Simulation summary

| compound | symmetry | functional | remark | energy of mixing from SrLaNaSSe2 and SrLaLiSSe2 in the Cmcm structure [meV/atom] |
|---|---|---|---|---|
| Sr2La2NaLiS2Se4 | Amm2, no. 38 | MS0 | doubtful: it includes the strain energy of another functional's geometry | 1.119 |